DFT results

When the point defect Si_Ge (site 2 of 3) in wollastonite-type calcium metagermanate (site fraction 1/6) is calculated with DFT (LDA) (remark: doubtful: it includes the strain energy of another functional's geometry), the substitutional energy is -4.07 eV.